Computed values

Formula; Symmetry; System; Theory; Result
D022 NbAl3; I4/mmm; -; LDA; "DOS within ~0.2 eV of EF 0.160 states/eV per atom; average Fermi velocity 2.956 10⁵ m/s"
orthorhombic Pd5Al3; Cmmm; -; SCAN+rVV10; DOS within ~0.2 eV of EF 0.331 states/eV per atom
Nb3V3Fe2; Fmmm; Fmmm order with 75% unlike pairs; r2SCAN; DOS within ~0.2 eV of EF 0.602 states/eV per atom
tetragonal Pd5AuBi; P4/mmm; -; SCAN; DOS within ~0.2 eV of EF 0.637 states/eV per atom
orthorhombic HfRh5; Cmmm; 8 GPa; LDA (VWN); DOS within ~0.2 eV of EF 1.105 states/eV per atom
tetragonal Sr4Zn; I4/mmm; +2.4% equibiaxial strain in (100); PBEsol; "DOS within ~0.2 eV of EF 0.999 states/eV per atom; strain energy Es 6.535 meV atom⁻¹; half-trace of the in-plane stress tensor (compression negative) 0.979 GPa"
Sn2GeSiN4; I-4; on the lattice of Zn2GeSiN4; PBEsol; DOS within ~0.2 eV of EF 0.284 states/eV per atom
C11b Cr2Al; -; -; HSE06; "DOS within ~0.2 eV of EF 0.473 states/eV per atom; average Fermi velocity 4.856 10⁵ m/s"
orthorhombic V2MoC2; Cmc2_1; -; r2SCAN; DOS within ~0.2 eV of EF 0.543 states/eV per atom
B82 Ni2In; -; -; PBEsol; DOS within ~0.2 eV of EF 0.681 states/eV per atom
monoclinic InGeBi; Cm; keeping the InGeSb lattice; HISS; DOS within ~0.2 eV of EF 0.311 states/eV per atom
trigonal GeSnC; P-3m1; -; r2SCAN+rVV10; DOS within ~0.2 eV of EF 0.113 states/eV per atom